Computed values

Q: What does GGA-PBEsol give for the V_Pt⁰ defect in orthorhombic Rh2Pt (Pnma, #62) (rhodium-rich, 24 atoms/cell)?
A: The E_f is 1.98 eV.

Q: What does GGA-PBEsol give for a neutral Nb-on-Al antisite in NbPd2Al (P4/mmm) (32-atom cell, from the pure elements)?
A: The E_f is 2.59 eV.

Task: estimate the HSE result for the V_Ag⁰ defect in cubic AgCuAl6 (Fm-3m, #225) (pure-element reservoirs, 32-atom supercell) (remark: doubtful: it includes the strain energy of another functional's geometry).
Answer: E_f 0.15 eV

Q: What does r²SCAN give for the Mo_Ta⁰ defect in tetragonal Ta2NbMo3 (P4/mmm, #123) (pure-element reservoirs, 24-atom supercell)?
A: The E_f is 0.20 eV.

Q: What does SevenNet-0 (machine-learned potential) give for a neutral Ge-on-Sc antisite (next to 6 Ga and 1 Ge) in Sc4Ga3Ge (Pmm2) (32-atom cell, from the pure elements) (remark: doubtful: it relaxed to a cell whose proportions differ from the given one's by over 8%)?
A: The E_f is 1.45 eV.

Task: estimate the PET-OMat-S (machine-learned potential) result for the K_i⁰ defect in hexagonal KCuTe (P-6m2, #187) (pure-element reservoirs, 24-atom supercell).
Answer: E_f 1.28 eV

Task: estimate the BLYP+D3 result for a neutral Lu vacancy in Lu2GeSiO7 (Cm) (33-atom cell, from the pure elements) (remark: doubtful: it includes the strain energy of another functional's geometry).
Answer: E_f 14.94 eV

Q: What does HSE give for the V_O⁰ defect (3-fold site) in orthorhombic MgCoCuO4 (Imma, #74) (pure-element reservoirs, 28-atom supercell) (remark: doubtful: it includes the strain energy of another functional's geometry)?
A: The E_f is 2.32 eV.

Task: estimate the r2SCAN+D3(BJ)-ATM result for the Cs_Rb⁰ defect in orthorhombic CsRbC2 (Pnma, #62) (pure-element reservoirs, 32-atom supercell) (remark: doubtful: it includes the strain energy of another functional's geometry).
Answer: E_f 0.08 eV

Task: estimate the r²SCAN result for a neutral Ag vacancy in AgAuS2 (P21/c) (32-atom cell, from the pure elements).
Answer: E_f 1.09 eV

Task: estimate the MS0 result for the Pt_Ge⁰ defect (next to 3 Pd and 6 Pt) in trigonal PdPtGe (P31m, #157) (pure-element reservoirs, 27-atom supercell) (remark: doubtful: it includes the strain energy of another functional's geometry).
Answer: E_f 3.29 eV

Q: What does HSE give for a neutral Cu-on-Se antisite in MoCu3Se4 (P-43m) (32-atom cell, from the pure elements) (remark: doubtful: it includes the strain energy of another functional's geometry)?
A: The E_f is 2.64 eV.

Q: What does MACE-MPA-0 (machine-learned potential) give for the V_Ti⁰ defect (site 2 of 2) in orthorhombic ZrTi3N2 (Amm2, #38) (pure-element reservoirs, 24-atom supercell)?
A: The E_f is 3.70 eV.

Task: estimate the r2SCAN+D4 result for the H_i⁰ defect in tetragonal Ba2AgZn3In4 (P-4m2, #115) (pure-element reservoirs, 30-atom supercell).
Answer: E_f -0.09 eV

Task: estimate the r²SCAN result for the Cd_Zn⁰ defect in orthorhombic Mg3CdZn2O6 (C222, #21) (pure-element reservoirs, 24-atom supercell).
Answer: E_f 1.17 eV

Task: estimate the PET-OMat-S+D3(BJ) (machine-learned potential) result for the V_As⁰ defect (7-fold site) in triclinic SrCaZn2As3 (P-1, #2) (pure-element reservoirs, 28-atom supercell).
Answer: E_f 2.64 eV